Computed values

L10 VPt
functional: r²SCAN+SOC
(ρλ)_ab: 8.034 10⁻¹⁶ Ω m²
ρλ figure of merit for c-axis transport: 10.67 10⁻¹⁶ Ω m²

L-Mg2NF
functional: PET-MAD-S 1.6 (machine-learned potential)
E_form: -2.05 eV/atom

SrAlSi [No. 109]
functional: PBEsol
average DOS within approximately ±0.2 eV of the Fermi level: 0.420 states/eV per atom
directionally averaged bare plasma frequency: 3.764 eV
intraband plasma frequency ω_p (E ∥ ab): 3.912 eV
c-axis Drude plasma frequency: 3.450 eV
ρ_0λ averaged over transport directions: 19.03 10⁻¹⁶ Ω m²
(ρλ)_ab: 18.30 10⁻¹⁶ Ω m²

AgInAu2Sn2 [R3m]
functional: HSE06
volume: 23.4 Å3/atom

Mn2CoAl [No. 216], +0.5% uniaxial strain along [001]
functional: HSE06
calculated energy gap: 0.00 eV

ZrTi4NbN6 [P3m1]
functional: PET-OMAD-S (machine-learned potential)
Voigt–Reuss–Hill shear modulus: 146.7 GPa
aggregate Young's modulus Y (VRH): 370.9 GPa
elastic stiffness constant C11: 442.8 GPa
elastic stiffness constant C12: 143.9 GPa
elastic stiffness constant C13: 193.3 GPa
elastic stiffness constant C33: 407.7 GPa

CdAl2SeTe3 [P1], +3% uniaxial strain along [010], other dimensions held
functional: DD-RSH-CAM
calculated energy gap: 2.62 eV

WPt4 [No. 87]
functional: MACE-MPA-0 (machine-learned potential)
volume: 15.5 Å3/atom